At the GGA-PBEsol level, a sheet of Sb2Te3 shows an ionization energy of 4.96 eV. At the r2SCAN+rVV10 level, the (110) surface of NaCaCoH6 (F-43m) (9.8 Å film) shows an ionization energy of 4.96 eV. According to r2SCAN+D3(BJ), a sheet of AgGaP2Se6 (P-31c) (1 layer) has an ionization energy of 5.62 eV. At the r²SCAN level, the (001) surface of AuCuSeS3 (P21/m) (22.9 Å film) shows an ionization energy of 5.22 eV.